DFT results

HfZrTi2O8 [Pm], N substituting for O (site 7 of 8), 1 in 16
functional: r²SCAN
lattice parameter a: 6.278 Å
b-axis length: 3.875 Å
lattice constant c: 9.289 Å
average nearest-neighbor distance at the 2-coordinate dopant site: 1.978 Å
lattice volume change on a per-atom basis: 1.078 %

orthorhombic Zr5TiN6 [Pmmm, orthorhombic], substitutional hafnium on the zirconium site (Hf_Zr) (site 1 of 3), site fraction 1/10
functional: r²SCAN
lattice parameter a: 3.205 Å
b-axis length: 4.535 Å
lattice constant c: 9.617 Å
average nearest-neighbor distance at the 6-coordinate dopant site: 2.225 Å
lattice volume change on a per-atom basis: -0.420 %

tetragonal CoPtAl2 [P4/mmm, tetragonal], substitutional palladium on the platinum site (Pd_Pt), site fraction 1/8
functional: PBE
lattice parameter a: 2.993 Å
lattice constant c: 5.908 Å
average nearest-neighbor distance at the 14-coordinate dopant site: 2.793 Å
lattice volume change on a per-atom basis: -0.116 %

rhombohedral NaLiSbNbO6 [R3, rhombohedral]
functional: PBE
lattice parameter a: 5.372 Å
lattice constant c: 13.79 Å
ρ_calc: 4.922 g/cm3
mean nearest-neighbor separation: 2.014 Å
average nearest-neighbor distance around Li (CN = 3): 2.143 Å
average nearest-neighbor distance around Na (CN = 3): 2.277 Å